First-principles data

Within DFT-r2SCAN, monoclinic Sc₂Ti₂N₃ (space group C2/m) is found to have a net magnetization of 0.0 μ_B/atom.
YWO4 (space group Cmmm) was studied in r2SCAN+U, where its lowest optic-mode frequency ω_opt,min equals 60 1/cm.